First-principles data

1. C15H10O2 in P-1: r2SCAN+rVV10 computed least direct gap 2.76 eV
2. KFe2Al3Si2O10(OH)2 in P1, No. 1: HSE06 computed least direct gap 3.80 eV
3. Tl2BaSn2S4 in C2/m: r2SCAN+rVV10 computed least direct gap 0.69 eV, computed band gap with spin-orbit coupling 0.51 eV
4. CsNbB2O6 in Pmn21, No. 31: GW (G0W0 from r2SCAN) computed least direct gap 6.12 eV, quasiparticle weight at valence top 0.76, quasiparticle weight at conduction bottom 0.80, computed band gap with spin-orbit coupling 5.80 eV, computed least direct gap with spin-orbit coupling 6.11 eV
5. CsRb2Ag3Sb2 in R-3m, No. 166: HSE06 computed least direct gap 1.85 eV, computed band gap with spin-orbit coupling 1.64 eV, computed least direct gap with spin-orbit coupling 1.75 eV
6. C11H12F3NO2 in P21, No. 4: HSE06 computed least direct gap 5.40 eV, computed band gap with spin-orbit coupling 5.19 eV
7. AuCm3O6 in P-1, No. 2: HSE06 computed least direct gap 2.86 eV, computed band gap with spin-orbit coupling 2.32 eV
8. Ba2CaBi2CuF14 in C2/c, No. 15: HSE06 computed least direct gap 4.61 eV, computed band gap with spin-orbit coupling 4.60 eV
9. C16H8Cl2N6NiO4 in P-1: HSE06 computed least direct gap 1.84 eV
10. BeV2O6 in C2/c, No. 15: HSE06 computed least direct gap 4.08 eV, computed band gap with spin-orbit coupling 4.08 eV
11. RbAgSrCl4 in P21/m, No. 11: r2SCAN+rVV10 computed least direct gap 3.79 eV
12. Li6TeO6 in R-3, No. 148: HSE06 computed least direct gap 5.24 eV, computed band gap with spin-orbit coupling 5.05 eV, computed least direct gap with spin-orbit coupling 5.25 eV
13. CsRb2LaF6 in C2/m: HSE06 computed least direct gap 7.58 eV, computed band gap with spin-orbit coupling 7.50 eV
14. Cu2NiBr8 in P-1, No. 2: HSE06 computed least direct gap 1.68 eV
15. Sr2CaSbO6 in P21/c, No. 14: HSE06 computed least direct gap 0.49 eV
16. Ba4ScRe2O12 in R-3m, No. 166: HSE06 computed least direct gap 0.21 eV